At the r²SCAN level, Co8Mn (space group No. 139) shows an incompressibility of 195 GPa.
At the r²SCAN level, Tb2PtCu (space group Pmc21) (remark: 4f moments left out) shows a net magnetization of 0.00 Bohr magnetons per atom.
According to r²SCAN, InZrHf2N (space group No. 63) has a net magnetization of 0.00 Bohr magnetons per atom.
At the HSE06 with spin-orbit coupling where it matters, averaged at 300 K, over all directions level, In2BaP2 (space group No. 11) shows a ⟨mh*⟩ (HSE06) of 0.67 m_0.
According to HSE06, as a correction to r2SCAN+rVV10, AlCuSeS(101) surface (space group No. 24) (remark: from the mean of two faces 0.4 eV apart) has a HSE06 ionisation potential (IP) of 6.19 eV and an E_vac − E_CBM (HSE06, most stable face) of 3.43 eV.
According to HSE06's gap, shifted by Allen-Heine-Cardona theory (r2SCAN) and a learned potential's expansion (of a structure that only it relaxed), Li2KSbS4 (space group No. 121) has a renormalized bandgap at 300 K with phonons from r²SCAN of 2.83 eV.
At the r²SCAN level, WZr3N6(332) surface (space group No. 206) shows a surface energy γ of 1.33 J m-2.
At the GGA-PBEsol level, In2AgSc (space group No. 123) shows a density ρ of 7.80 g/cm³, an energy relative to competing phases of 30 meV atom⁻¹ and a DOS at EF of 0.59 per eV per atom.